Crystal  Symmetry  System  Functional  Remark  Result
gaseous Ga(OiPr)2  -  name: diisopropoxogallium  G0W0@ωB97X-D3(BJ)//ωB97X-D3(BJ)  not checked against measurements  BE of occupied level 7 (levels counted from the highest, degeneracies grouped) 12.8 eV; BE of occupied level 8 (levels counted from the highest, degeneracies grouped) 12.8 eV; BE of occupied level 9 (levels counted from the highest, degeneracies grouped) 13.4 eV; BE of occupied level 10 (levels counted from the highest, degeneracies grouped) 13.9 eV; BE of occupied level 11 (levels counted from the highest, degeneracies grouped) 14.2 eV; BE of occupied level 12 (levels counted from the highest, degeneracies grouped) 14.8 eV
anatase TiO2 co-doped with 2 Y and 1 Mo on Ti sites per 16 formula units  -  most favorable arrangement found, P1 symmetry, no external stress, a ≤ b in the ideal anatase frame  PBEsol on r2SCAN+rVV10 geometries  this method missed its lab check  ε_∞,aa 6.20; electronic dielectric constant ε_∞ along b 6.10; optical dielectric constant along the c axis 5.66
Si2N2O  Cmc21  C on N's site next to N on O's site, charge +1, spin 1/2, about C1 symmetry, nucleus: Si with 1 O at 1.62 Å and 3 N at 1.72 to 1.76 Å, 5.57 Å from the atom with the most spin  DD-PBE0 on HSE06 geometries  -  Voronoi atomic spin population ρ 0.004 electrons
CF2 adsorbed on 4H-SiC(000-1), with one H on each top C atom  -  coverage 1.02 per nm², reacted: CHF2 (with H from the surface, on C)  r2SCAN+rVV10  not checked against measurements; other products may be lower  ΔE_ads, reactive, from the gas phase (exothermic < 0) -2.79 eV